Calculated properties

Crystal  Space group  System  Functional  Remark  Top optical phonon [cm⁻¹]
Li<sub>3</sub>Sc<sub>3</sub>Ag<sub>3</sub>Al<sub>2</sub>Ga  Imm2, No. 44  -1% biaxial strain in the (001) plane  PBEsol  without LO-TO splitting  403
ordered Mg<sub>0.25</sub>Zn<sub>0.75</sub>F<sub>2</sub>  Immm, No. 71  -  PBEsol  without LO-TO splitting  505
Ru4NiPdAl4  Amm2  -1% uniaxial strain along [001]  r²SCAN  without LO-TO splitting  367
Hf<sub>2</sub>ZrGa<sub>3</sub>  Cmmm, No. 65  +2.25% biaxial strain in the (001) plane, other dimensions held  HSE06  without LO-TO splitting  205
Pt<sub>2</sub>IrCu<sub>3</sub>  P4/mmm, No. 123  -  MACE-MPA-0 (machine-learned potential)  without LO-TO splitting  197
ordered Cs<sub>0.75</sub>Rb<sub>0.25</sub>Br  Cmmm, No. 65  -  PET-OMAD-S+D3(BJ) (machine-learned potential)  without LO-TO splitting  94
Sc2ZrZn  P4mm  -  MACE-MPA-0 (machine-learned potential)  without LO-TO splitting  168
InAl<sub>2</sub>B<sub>2</sub>N<sub>5</sub>  Imm2, No. 44  -3% uniaxial strain along [001]  r²SCAN  without LO-TO splitting  958
MnCo  Pmma, No. 51  -  MEAM (force field)  without LO-TO splitting  254
ordered Sr<sub>0.5</sub>Ca<sub>0.5</sub>Rh<sub>2</sub>Sn<sub>2</sub>  Cmmm, No. 65  -  PET-OMAD-S (machine-learned potential)  without LO-TO splitting  232
Zr<sub>2</sub>AlC MAX phase  -  -  r²SCAN  without LO-TO splitting  567
MgCdSn2O6  R3  -  PBEsol  without LO-TO splitting  670